DFT results

r2SCAN meta-GGA predicts that ZnMg₂P₂ (space group P2/m) has a magnetic moment per atom of 0.00 μB/atom.